DFT results

We ran r²SCAN on an added Rh atom in a-W64B20N16 (geometry-optimized from the largest cavities, site average) (remark: not checked against measurements; a learned potential made the glass) and found that its incorporation energy with respect to bulk Rh is 0.18 eV.
When wurtzite GaN with 16.7% Mg and 16.7% Ti on the cation sublattice (fully relaxed, single Ga32Mg8Ti8N48 SQS) is calculated with HSE (remark: the same calculation in r2SCAN+rVV10 missed its lab check), the electronic dielectric constant in the basal plane is 5.39 and the ε_zz^∞ (z ∥ c) is 5.56.
When a shorted FeCAP made of (001)-oriented Pca21 Hf0.5Zr0.5O2 and Mo(110) electrodes (8 cation planes thick, ordered alloy, bcc Mo strained to fit the film, abrupt single-domain model, polarization counted from cubic fluorite, with Ta in place of all the outermost cations and 1/2 O added for each outermost cation at its top interface, at the bottom electrode) is calculated with TASK on r2SCAN+rVV10 geometries (remark: the same calculation in r2SCAN+rVV10 missed its lab check; includes any change in the interface's bonding), the n-type SBH difference between polarization states (away from minus toward the electrode) is 0.16 eV.
When a C atom (in C6H12; bonded to 3 H and C; one of 2 alike) of reacted 3-hexyne (turned into C6H11 (with H from the slab, on H and Ru)) on H/Ru(0001) (1 ML, fcc hollow) (adsorption density 0.99 nm⁻²) is calculated with r2SCAN ΔSCF on r2SCAN+rVV10 geometries (remark: its lab check passed, but had no case like this; other products may be lower), the Fermi-referenced C 1s XPS binding energy calibrated to a single measured peak is 284.28 eV.